With GGA-PBEsol, we obtain for the (0 1 0) surface plane of monoclinic AlIn$_3$P$_2$As$_2$ [Cm, #8] (10.4 Å slab) an E$_{vac}$ − E$_{CBM}$ of 4.27 eV.
Calculations on the point defect Zn$_{\mathrm{Ga}}$ in tetragonal potassium tetrafluorogallate [I$\bar{4}$m2, #119] (site fraction 1/5) with r²SCAN+D3(BJ) yield a total magnetization of the cell of 1 μB and a largest local magnetic moment (spin contribution) of 0.249 μB.
Calculations on the point defect N$_{\mathrm{i}}$[0] in trigonal CuAl$_2$ [P$\bar{3}$m1, #164] (27-site supercell, μ_Cu at the Cu-rich limit) with GGA-PBEsol (remark: doubtful) yield an E$_{form}$ of -0.01 eV.
With PBE+D3, we obtain for Sr3Ca3Hg4 [Amm2] (remark: doubtful: it includes the strain energy of another functional's geometry) a ΔE$_f$ of -0.41 eV atom⁻¹.
With GGA-PBEsol, we obtain for the point defect O$_{\mathrm{N}}$ (next to 3 Ge) in hexagonal Ge$_3$Si$_3$N$_8$ [P$\bar{6}$, #174] (site fraction 1/16) a calculated largest E$_g$ near the Fermi energy of 2.532 eV and a calculated energy gap between occupied and unoccupied states of 0.000 eV.
Calculations on Cd substituting for Au in Au [Im-3m] (1 in 32) with GGA-PBEsol (remark: doubtful) yield a density of states N(E) averaged over approximately E$_F$ ± 0.4 eV of 0.264 states/eV per atom.
With DFT-LDA, we obtain for the (0 1 0) surface plane of CdSb-type zinc monoantimonide (7.8 Å slab) a calculated minimum direct band gap of 0.926 eV.
Calculations on triclinic Sn$_2$SiGeSe$_8$ [P$\bar{1}$, #2] with MACE-MPA-0 (machine-learned potential) yield a ΔE$_f$ of -0.16 eV atom⁻¹.
With GGA-PBEsol, we obtain for the point defect Cl$_{\mathrm{C}}$ (site 3 of 3) in rhombohedral Zr$_2$Hf$_2$C$_3$ [R3m, #160] (Cl doping level: 8.33%) an a-axis length of 3.309 angstrom, a lattice parameter c of 32.19 angstrom, a mean dopant–neighbour distance over the 6 closest atoms of 2.477 angstrom and a relative variation of the volume per atom of 2.016 %.
Calculations on the (0 1 0) surface plane of orthorhombic Ge$_5$Si [Imm2, #44] (H-terminated 18.2 Å slab) with r²SCAN (remark: doubtful: it includes the strain energy of another functional's geometry) yield an excess energy per unit surface area vs. the bulk and free H$_2$ molecules of 0.357 J/m².
Calculations on the point defect Bi$_{\mathrm{Si}}$ in tetragonal Ni$_2$HfSi$_2$ [I4/mmm, #139] (site fraction 1/10) with DFT-LDA yield a density of states N(E) averaged over approximately E$_F$ ± 0.4 eV of 0.486 states/eV per atom.
With GGA-PBEsol, we obtain for the (1 1 0) surface plane of tetragonal ScLuP$_2$ [P4/mmm, #123] (8.2 Å slab) a calculated energy gap of 0.00 eV.
With GGA-PBEsol, we obtain for PdSe2 [Pa-3] an a-axis length of 6.153 angstrom.
Calculations on the (1 0 0) surface plane of monoclinic Cu$_3$Ni$_2$ [C2/m, #12] (7.2 Å slab) with DFT-LDA (remark: doubtful: it includes the strain energy of another functional's geometry) yield a γ$_{surf}$ of 3.05 J/m².
Calculations on the (0001) surface of beta-Si3N4 [P63/m] (4.4 Å film) with DFT-LDA yield an E$_{vac}$ − E$_{CBM}$ of 4.86 eV. When Si3N4 (amorphous) is measured, the electron affinity is 2.1 eV.
With GGA-PBEsol, we obtain for tetragonal Co$_2$FeMn [P4/mmm, #123] an a-axis length of 3.993 angstrom, a lattice parameter c of 2.814 angstrom, a D$_{calc}$ of 8.464 g cm⁻³, an average nearest-neighbour interatomic distance of 2.442 angstrom, a mean separation ⟨d⟩ between iron and its 8 closest neighbors of 2.442 angstrom and a mean separation ⟨d⟩ between cobalt and its 8 closest neighbors of 2.442 angstrom.